{"compound": "Ra2YPO6", "space_group": "#225", "method": "HSE06 hybrid DFT", "theoretical bandgap [eV]": 6.18}
{"compound": "NaAlNH", "space_group": "P63mc", "method": "HSE06 hybrid DFT", "wavenumber of the lowest-lying optical phonon at the Brillouin zone centre (negative if imaginary) [1/cm]": 104.0}
{"compound": "AuAgBi4", "space_group": "#123", "method": "vdW-DF-cx", "average volume per atom [Å^3/atom]": 29.1}
{"compound": "Ba8Ni3Pt", "space_group": "R-3m", "method": "DFT (PBEsol)", "compression modulus [GPa]": 14}
{"compound": "lithium aluminum disulfide", "space_group": "#115", "method": "GAM", "formation energy per atom [eV/atom]": -0.88}
{"compound": "ruthenium tetroxide", "space_group": "#121", "system": "at 6 GPa", "method": "vdW-DF-C09", "remark": "without LO-TO splitting", "highest phonon wavenumber at q = 0 (without LO–TO splitting) [1/cm]": 965}
{"compound": "InSeF", "space_group": "#12", "method": "r²SCAN+D3(BJ)", "theoretical min. direct gap [eV]": 1.793}
{"compound": "SnCo3Ge2", "space_group": "P6/mmm", "method": "PBEsol+DMFT", "largest persistent d-electron local moment in the paramagnet [μ_B]": 0.067, "maximum instantaneous local moment of a d shell [μ_B]": 1.365, "quasiparticle mass renormalization": 1.257}
{"compound": "La3CuGa2", "space_group": "P4/mmm", "method": "PET-OMat-S (machine-learned potential)", "highest Γ-point phonon frequency of the simulation cell [1/cm]": 158.4}
{"compound": "ordered Na0.4K0.6Br", "space_group": "#12", "method": "GAM", "theoretical min. direct gap [eV]": 3.882}
{"compound": "SnCSi6", "space_group": "#111", "method": "DFT (PBEsol)", "remark": "without LO-TO splitting", "highest phonon wavenumber at q = 0 (without LO–TO splitting) [1/cm]": 570}
{"compound": "Zr3InB", "space_group": "#221", "method": "optPBE-vdW", "near-Fermi-level density of states (DOS, window half-width ≈ 0.2 eV) [states/eV per atom]": 0.613, "isotropic shear modulus μ (Hill approximation) [GPa]": 75.35, "E_Hill [GPa]": 184.9, "c11 [GPa]": 246.5, "c12 [GPa]": 46.37, "c44 [GPa]": 62.24}
{"compound": "YMoGa", "space_group": "P4/nmm", "method": "SevenNet-l3i5 (machine-learned potential)", "remark": "doubtful: it relaxed to a cell whose proportions differ from the given one's by over 8%", "formation energy per atom [eV/atom]": -0.29}
{"compound": "NaIBr2", "space_group": "#194", "method": "HSE06 hybrid DFT", "compression modulus [GPa]": 12}
{"compound": "Ti2Fe", "space_group": "#63", "method": "r2SCAN meta-GGA", "average volume per atom [Å^3/atom]": 14.1}
{"compound": "Hf2PtS4Se2", "space_group": "P3m1", "method": "r²SCAN+D3(BJ)", "lattice parameter a [angstrom]": 3.644, "unit-cell edge length c [angstrom]": 17.34, "calculated density [g/cm^3]": 6.983, "mean nearest-neighbour distance [angstrom]": 2.519}